First-principles data

According to HISS, the (0001) Hf₃ZrIn₃ surface in P6₃/m (slab thickness = 7.5 Å) has an electronic DOS in a window of about ±0.2 eV centered on the Fermi energy of 0.797 states/eV per atom.
At the optB86b-vdW level, a (101̄0) slab of MgIr₂Sn₂ (thickness ≈ 12 Å, indices referred to the ordered cell) shows an electronic DOS in a window of about ±0.2 eV centered on the Fermi energy of 0.483 states/eV per atom.
At the DFT-HSE06 level, the (112̄0) Pd₂AgCuIn surface in R3m (slab thickness = 8.7 Å) (remark: doubtful: the cells may differ in a second way, such as a distortion that only some of them made, so their differences needn't come from the stated change) shows an electronic DOS in a window of about ±0.2 eV centered on the Fermi energy of 0.285 states/eV per atom.
At the DFT-PBEsol level, the (1 1 0) MnFePtNi₃ surface in P4mm (slab thickness = 3.7 Å) shows an electronic DOS in a window of about ±0.2 eV centered on the Fermi energy of 1.019 states/eV per atom, a spin polarization near EF of -48.30 % and a largest atomic spin magnetic moment of 3.776 μB.
At the DFT (LDA) level, the (112̄0) hexagonal TaB₂ surface (slab thickness = 4.6 Å) shows an electronic DOS in a window of about ±0.2 eV centered on the Fermi energy of 0.376 states/eV per atom.
According to DFT-PBEsol, Sr3BiS4 in I4/mmm has an electronic DOS in a window of about ±0.2 eV centered on the Fermi energy of 0.155 states/eV per atom.
At the HSE12s level, the (1 1 0) Ni₅As₂ surface in Ibam (slab thickness = 10.3 Å) shows an electronic DOS in a window of about ±0.2 eV centered on the Fermi energy of 0.346 states/eV per atom.
At the DFT-r2SCAN level, the (010) surface of Au5Cu in Amm2 (5.7 Å film) shows an electronic DOS in a window of about ±0.2 eV centered on the Fermi energy of 0.237 states/eV per atom.
According to N12, the (112̄0) Zr₂WVC₄ surface in R3m (slab thickness = 7.9 Å) has an electronic DOS in a window of about ±0.2 eV centered on the Fermi energy of 0.408 states/eV per atom.
At the DFT-r2SCAN level, the (001) surface of Ag8Al3 in C2/m (10.1 Å film) shows an electronic DOS in a window of about ±0.2 eV centered on the Fermi energy of 0.285 states/eV per atom.
At the r²SCAN+rVV10 level, the (11-20) surface of TaRuGe in P-6m2 (8.5 Å film) shows an electronic DOS in a window of about ±0.2 eV centered on the Fermi energy of 0.821 states/eV per atom.
According to DFT (LDA), TiMo₂SiC₄ in P3m1 has an electronic DOS in a window of about ±0.2 eV centered on the Fermi energy of 0.268 states/eV per atom.